When Ba4Pd8As4BiSb3 in Amm2, No. 38 is calculated with DFT-r2SCAN, the Bi–neighbour distance averaged over the 6 closest atoms is 2.885 Å. When a neutral Zr-on-Cr antisite (11-fold site) in ZrCr6P4 in P-6m2 (33-atom cell) is calculated with DFT-r2SCAN, the mean outward relaxation of the nearest neighbours around the defect is 0.081 Å and the maximum change in position of a host atom is 0.171 Å.